formula & functional & remark & result & experimental value \\
\hline
Ga0.625In0.375As–Al0.75In0.25As heterointerface (substrate: Ga0.625In0.375As(001)) & HSE06 + SOC & - & conduction band offset ΔE$_c$ (positive if lower in Ga0.625In0.375As) 0.743 eV; valence band offset ΔE$_v$ (positive if lower in Al0.75In0.25As) 0.379 eV; calculated band gap E$_g$ of Ga0.625In0.375As 0.743 eV; calculated band gap E$_g$ of Al0.75In0.25As 1.86 eV & - \\
InAs–AlSb$_{0.4375}$As$_{0.5625}$ heterointerface (substrate: InAs(001)) & HSE06 + SOC & - & conduction band offset ΔE$_c$ (positive if lower in InAs) 1.01 eV; valence band offset ΔE$_v$ (positive if lower in AlSb0.4375As0.5625) -0.0152 eV; calculated band gap E$_g$ of InAs 0.300 eV; calculated band gap E$_g$ of AlSb0.4375As0.5625 1.29 eV & - \\
LaSc0.25Y0.75O3/BiSc0.25In0.75O3 on BiSc0.25In0.75O3(001) & a dielectric-dependent hybrid + SOC & this method failed a lab check: barrier for electrons & conduction band offset ΔE$_c$ (positive if lower in LaSc$_{0.25}$Y$_{0.75}$O$_3$) -2.40 eV & - \\
In0.875Ga0.125As/In0.5Al0.5As on In0.375Al0.625As(001) & HSE06 + SOC & - & conduction band offset ΔE$_c$ (positive if lower in In$_{0.875}$Ga$_{0.125}$As) 0.699 eV; valence band offset ΔE$_v$ (positive if lower in In$_{0.5}$Al$_{0.5}$As) 0.394 eV; calculated band gap E$_g$ of In$_{0.875}$Ga$_{0.125}$As 0.376 eV; calculated band gap E$_g$ of In$_{0.5}$Al$_{0.5}$As 1.47 eV & - \\
Ga$_{0.1875}$In$_{0.8125}$As–AlSb$_{0.625}$As$_{0.375}$ heterointerface (substrate: InAs(001)) & HSE06 + SOC & - & conduction band offset ΔE$_c$ (positive if lower in Ga0.1875In0.8125As) 1.11 eV; valence band offset ΔE$_v$ (positive if lower in AlSb0.625As0.375) -0.0122 eV; calculated band gap E$_g$ of Ga0.1875In0.8125As 0.262 eV; calculated band gap E$_g$ of AlSb0.625As0.375 1.36 eV & - \\
In0.5Ga0.5As/In0.3125Al0.6875As on InP(001) & HSE06 + SOC & - & conduction band offset ΔE$_c$ (positive if lower in In$_{0.5}$Ga$_{0.5}$As) 0.761 eV; valence band offset ΔE$_v$ (positive if lower in In$_{0.3125}$Al$_{0.6875}$As) 0.296 eV; calculated band gap E$_g$ of In$_{0.5}$Ga$_{0.5}$As 0.652 eV; calculated band gap E$_g$ of In$_{0.3125}$Al$_{0.6875}$As 1.71 eV & - \\
Ga$_{0.25}$In$_{0.75}$As–Al$_{0.125}$In$_{0.875}$P heterointerface (substrate: AlAs$_{0.25}$Sb$_{0.75}$(001)) & HSE06 + SOC & - & conduction band offset ΔE$_c$ (positive if lower in Ga0.25In0.75As) 0.614 eV; valence band offset ΔE$_v$ (positive if lower in Al0.125In0.875P) 0.319 eV; calculated band gap E$_g$ of Ga0.25In0.75As 0.319 eV; calculated band gap E$_g$ of Al0.125In0.875P 1.25 eV & - \\
Zn0.3125Cd0.6875Se/Zn0.5Mg0.5Se on Zn0.375Cd0.625Se(001) & HSE06 + SOC & - & conduction band offset ΔE$_c$ (positive if lower in Zn$_{0.3125}$Cd$_{0.6875}$Se) 0.785 eV; valence band offset ΔE$_v$ (positive if lower in Zn$_{0.5}$Mg$_{0.5}$Se) 0.341 eV; calculated band gap E$_g$ of Zn$_{0.3125}$Cd$_{0.6875}$Se 1.57 eV; calculated band gap E$_g$ of Zn$_{0.5}$Mg$_{0.5}$Se 2.70 eV & - \\
ZnO–Mg$_{0.375}$Cd$_{0.25}$Zn$_{0.375}$O heterointerface (substrate: Cd$_{0.25}$Zn$_{0.75}$O(0001)) & HSE06 + SOC & - & conduction band offset ΔE$_c$ (positive if lower in ZnO) -0.0261 eV; calculated band gap E$_g$ of ZnO 2.47 eV; calculated band gap E$_g$ of Mg$_{0.375}$Cd$_{0.25}$Zn$_{0.375}$O 2.70 eV & - \\
GaSb$_{0.625}$P$_{0.375}$–AlP heterointerface (substrate: GaAs(001)) & HSE06 + SOC & - & conduction band offset ΔE$_c$ (positive if lower in GaSb0.625P0.375) -0.607 eV; calculated band gap E$_g$ of AlP 1.89 eV & - \\
Pb$_{0.5}$Sr$_{0.5}$GeO$_3$–NaSbO$_3$ heterointerface (substrate: CaTiO$_3$(001)) & a dielectric-dependent hybrid + SOC & this method failed a lab check: barrier for electrons & conduction band offset ΔE$_c$ (positive if lower in Pb0.5Sr0.5GeO3) 0.724 eV & - \\
Pb$_{0.5}$Sr$_{0.5}$GeO$_3$–CaSnO$_3$ heterointerface (substrate: NdGaO$_3$(001)) & a dielectric-dependent hybrid + SOC & this method failed a lab check: barrier for electrons & conduction band offset ΔE$_c$ (positive if lower in Pb0.5Sr0.5GeO3) 2.71 eV & - \\
In0.25Ga0.75As0.125Sb0.875/Al0.875Ga0.125As0.125Sb0.875 on GaSb(001) & HSE06 + SOC & - & conduction band offset ΔE$_c$ (positive if lower in In$_{0.25}$Ga$_{0.75}$As$_{0.125}$Sb$_{0.875}$) 0.655 eV; valence band offset ΔE$_v$ (positive if lower in Al$_{0.875}$Ga$_{0.125}$As$_{0.125}$Sb$_{0.875}$) 0.438 eV; calculated band gap E$_g$ of In$_{0.25}$Ga$_{0.75}$As$_{0.125}$Sb$_{0.875}$ 0.361 eV; calculated band gap E$_g$ of Al$_{0.875}$Ga$_{0.125}$As$_{0.125}$Sb$_{0.875}$ 1.45 eV & - \\
Ge–GaSb$_{0.125}$As$_{0.875}$ heterointerface (substrate: GaAs(110)) & HSE06 + SOC & this method failed a lab check: barrier for electrons & conduction band offset ΔE$_c$ (positive if lower in Ge) -0.00355 eV & - \\
Ga$_{0.6875}$Al$_{0.3125}$As–In$_{0.1875}$Ga$_{0.8125}$As$_{0.375}$P$_{0.625}$ heterointerface (substrate: GaAs(001)) & HSE06 + SOC & - & conduction band offset ΔE$_c$ (positive if lower in Ga0.6875Al0.3125As) -0.0844 eV; valence band offset ΔE$_v$ (positive if lower in In$_{0.1875}$Ga$_{0.8125}$As$_{0.375}$P$_{0.625}$) 0.0554 eV; calculated band gap E$_g$ of Ga0.6875Al0.3125As 1.72 eV; calculated band gap E$_g$ of In$_{0.1875}$Ga$_{0.8125}$As$_{0.375}$P$_{0.625}$ 1.69 eV & - \\
Ga$_{0.5}$In$_{0.5}$As–AlSb$_{0.5625}$As$_{0.4375}$ heterointerface (substrate: InP(001)) & HSE06 + SOC & - & conduction band offset ΔE$_c$ (positive if lower in Ga0.5In0.5As) 0.858 eV; valence band offset ΔE$_v$ (positive if lower in AlSb0.5625As0.4375) -0.0307 eV; calculated band gap E$_g$ of Ga0.5In0.5As 0.652 eV; calculated band gap E$_g$ of AlSb0.5625As0.4375 1.48 eV & - \\
AlP–GaSb$_{0.125}$P$_{0.875}$ heterointerface (substrate: GaP(110)) & HSE06 + SOC & - & conduction band offset ΔE$_c$ (positive if lower in AlP) 0.437 eV; valence band offset ΔE$_v$ (positive if lower in GaSb0.125P0.875) -1.06 eV; calculated band gap E$_g$ of AlP 2.19 eV; calculated band gap E$_g$ of GaSb0.125P0.875 1.57 eV & - \\
AgTaO$_3$–NaSbO$_3$ heterointerface (substrate: LSAT(001)) & a dielectric-dependent hybrid + SOC & this method failed a lab check: barrier for electrons & conduction band offset ΔE$_c$ (positive if lower in AgTaO$_3$) -1.07 eV & - \\
InAs–In$_{0.1875}$Al$_{0.8125}$As$_{0.6875}$Sb$_{0.3125}$ heterointerface (substrate: InP(001)) & HSE06 + SOC & - & conduction band offset ΔE$_c$ (positive if lower in InAs) 1.12 eV; valence band offset ΔE$_v$ (positive if lower in In$_{0.1875}$Al$_{0.8125}$As$_{0.6875}$Sb$_{0.3125}$) 0.179 eV; calculated band gap E$_g$ of InAs 0.319 eV; calculated band gap E$_g$ of In$_{0.1875}$Al$_{0.8125}$As$_{0.6875}$Sb$_{0.3125}$ 1.62 eV & - \\
In$_{0.5}$Ga$_{0.5}$As$_{0.9375}$Sb$_{0.0625}$–In$_{0.125}$Al$_{0.625}$Ga$_{0.25}$As$_{0.5}$Sb$_{0.5}$ heterointerface (substrate: InP(001)) & HSE06 + SOC & - & conduction band offset ΔE$_c$ (positive if lower in In$_{0.5}$Ga$_{0.5}$As$_{0.9375}$Sb$_{0.0625}$) 1.01 eV; valence band offset ΔE$_v$ (positive if lower in In$_{0.125}$Al$_{0.625}$Ga$_{0.25}$As$_{0.5}$Sb$_{0.5}$) -0.0529 eV; calculated band gap E$_g$ of In$_{0.5}$Ga$_{0.5}$As$_{0.9375}$Sb$_{0.0625}$ 0.562 eV; calculated band gap E$_g$ of In$_{0.125}$Al$_{0.625}$Ga$_{0.25}$As$_{0.5}$Sb$_{0.5}$ 1.52 eV & - \\
In0.25Ga0.75As/AlAs on GaAs(001) & HSE06 + SOC & - & conduction band offset ΔE$_c$ (positive if lower in In$_{0.25}$Ga$_{0.75}$As) 0.345 eV; valence band offset ΔE$_v$ (positive if lower in AlAs) 0.677 eV; calculated band gap E$_g$ of In$_{0.25}$Ga$_{0.75}$As 0.950 eV; calculated band gap E$_g$ of AlAs 1.97 eV & - \\
AgSbO3/NaSbO3 on LaAl0.5Ga0.5O3(001) & a dielectric-dependent hybrid + SOC & this method failed a lab check: barrier for electrons & conduction band offset ΔE$_c$ (positive if lower in AgSbO$_3$) 1.10 eV & - \\
Ga0.875In0.125As–In0.0625Al0.4375Ga0.5As0.375P0.625 heterointerface (substrate: Ga0.875In0.125As(001)) & HSE06 + SOC & - & conduction band offset ΔE$_c$ (positive if lower in Ga0.875In0.125As) 0.319 eV; valence band offset ΔE$_v$ (positive if lower in In$_{0.0625}$Al$_{0.4375}$Ga$_{0.5}$As$_{0.375}$P$_{0.625}$) 0.395 eV; calculated band gap E$_g$ of Ga0.875In0.125As 1.05 eV; calculated band gap E$_g$ of In$_{0.0625}$Al$_{0.4375}$Ga$_{0.5}$As$_{0.375}$P$_{0.625}$ 1.77 eV & - \\
GaAs0.4375Sb0.5625/In0.3125Al0.6875As on In0.27Ga0.73As(001) & HSE06 + SOC & - & conduction band offset ΔE$_c$ (positive if lower in GaAs$_{0.4375}$Sb$_{0.5625}$) 0.207 eV; valence band offset ΔE$_v$ (positive if lower in In$_{0.3125}$Al$_{0.6875}$As) 0.931 eV; calculated band gap E$_g$ of GaAs$_{0.4375}$Sb$_{0.5625}$ 0.761 eV; calculated band gap E$_g$ of In$_{0.3125}$Al$_{0.6875}$As 1.90 eV & - \\
Ga$_{0.125}$In$_{0.875}$As–In$_{0.5}$Al$_{0.5}$As$_{0.25}$P$_{0.75}$ heterointerface (substrate: In$_{0.625}$Al$_{0.375}$As(001)) & HSE06 + SOC & - & conduction band offset ΔE$_c$ (positive if lower in Ga0.125In0.875As) 0.888 eV; valence band offset ΔE$_v$ (positive if lower in In$_{0.5}$Al$_{0.5}$As$_{0.25}$P$_{0.75}$) 0.500 eV; calculated band gap E$_g$ of Ga0.125In0.875As 0.362 eV; calculated band gap E$_g$ of In$_{0.5}$Al$_{0.5}$As$_{0.25}$P$_{0.75}$ 1.75 eV & - \\
In$_{0.5}$Ga$_{0.5}$As$_{0.9375}$Sb$_{0.0625}$–GaSb$_{0.375}$As$_{0.625}$ heterointerface (substrate: InP(001)) & HSE06 + SOC & - & conduction band offset ΔE$_c$ (positive if lower in In$_{0.5}$Ga$_{0.5}$As$_{0.9375}$Sb$_{0.0625}$) 0.338 eV; valence band offset ΔE$_v$ (positive if lower in GaSb0.375As0.625) -0.263 eV; calculated band gap E$_g$ of In$_{0.5}$Ga$_{0.5}$As$_{0.9375}$Sb$_{0.0625}$ 0.562 eV; calculated band gap E$_g$ of GaSb0.375As0.625 0.637 eV & - \\
Ge–Si heterointerface (substrate: Si$_{0.875}$Sn$_{0.125}$(001)) & HSE06 + SOC & - & conduction band offset ΔE$_c$ (positive if lower in Ge) -0.703 eV; valence band offset ΔE$_v$ (positive if lower in Si) 0.717 eV; calculated band gap E$_g$ of Ge 0.694 eV; calculated band gap E$_g$ of Si 0.708 eV & the interface of Ge with Si: valence band offset 0.78 eV (in size, unstrained, derived from SiGe alloy core levels assumed as reference, spatially resolved EELS); the interface of Si with Ge: conduction band offset 0.15 eV (in size, n-N isotype heterojunction, C-V intercept) \\
GaAs0.0625Sb0.9375/AlAs on Al0.375Ga0.625As0.5625Sb0.4375(110) & HSE06 + SOC & - & conduction band offset ΔE$_c$ (positive if lower in GaAs$_{0.0625}$Sb$_{0.9375}$) 0.0792 eV; valence band offset ΔE$_v$ (positive if lower in AlAs) 1.36 eV; calculated band gap E$_g$ of GaAs$_{0.0625}$Sb$_{0.9375}$ 0.384 eV; calculated band gap E$_g$ of AlAs 1.83 eV & - \\
In0.0625Ga0.9375As0.625Sb0.375/Al0.875Ga0.125As on GaAs(001) & HSE06 + SOC & - & conduction band offset ΔE$_c$ (positive if lower in In$_{0.0625}$Ga$_{0.9375}$As$_{0.625}$Sb$_{0.375}$) 0.0965 eV; valence band offset ΔE$_v$ (positive if lower in Al$_{0.875}$Ga$_{0.125}$As) 1.10 eV; calculated band gap E$_g$ of In$_{0.0625}$Ga$_{0.9375}$As$_{0.625}$Sb$_{0.375}$ 0.772 eV; calculated band gap E$_g$ of Al$_{0.875}$Ga$_{0.125}$As 1.96 eV & - \\
In$_{0.3125}$Ga$_{0.6875}$As$_{0.375}$Sb$_{0.625}$–Ga$_{0.25}$Al$_{0.75}$Sb heterointerface (substrate: InAs(001)) & HSE06 + SOC & - & conduction band offset ΔE$_c$ (positive if lower in In$_{0.3125}$Ga$_{0.6875}$As$_{0.375}$Sb$_{0.625}$) 0.824 eV; valence band offset ΔE$_v$ (positive if lower in Ga0.25Al0.75Sb) 0.181 eV; calculated band gap E$_g$ of In$_{0.3125}$Ga$_{0.6875}$As$_{0.375}$Sb$_{0.625}$ 0.308 eV; calculated band gap E$_g$ of Ga0.25Al0.75Sb 1.31 eV & - \\
In0.125Ga0.875As0.8125P0.1875/In0.25Al0.75P on In0.25Al0.75P(001) & HSE06 + SOC & - & conduction band offset ΔE$_c$ (positive if lower in In$_{0.125}$Ga$_{0.875}$As$_{0.8125}$P$_{0.1875}$) -0.0912 eV; valence band offset ΔE$_v$ (positive if lower in In$_{0.25}$Al$_{0.75}$P) 0.925 eV; calculated band gap E$_g$ of In$_{0.125}$Ga$_{0.875}$As$_{0.8125}$P$_{0.1875}$ 1.36 eV; calculated band gap E$_g$ of In$_{0.25}$Al$_{0.75}$P 2.20 eV & - \\
In0.3125Ga0.6875As0.1875Sb0.8125/In0.125Al0.875As0.1875Sb0.8125 on GaSb(001) & HSE06 + SOC & - & conduction band offset ΔE$_c$ (positive if lower in In$_{0.3125}$Ga$_{0.6875}$As$_{0.1875}$Sb$_{0.8125}$) 0.763 eV; valence band offset ΔE$_v$ (positive if lower in In$_{0.125}$Al$_{0.875}$As$_{0.1875}$Sb$_{0.8125}$) 0.430 eV; calculated band gap E$_g$ of In$_{0.3125}$Ga$_{0.6875}$As$_{0.1875}$Sb$_{0.8125}$ 0.292 eV; calculated band gap E$_g$ of In$_{0.125}$Al$_{0.875}$As$_{0.1875}$Sb$_{0.8125}$ 1.49 eV & - \\